Q: What does r²SCAN give for CoRu(011) in Pmma?
A: The surface energy per unit area is 2.4 J m⁻².

Q: What does r²SCAN give for KCu3Sb2 in C2/m?
A: The formation energy is -0.2 eV/atom.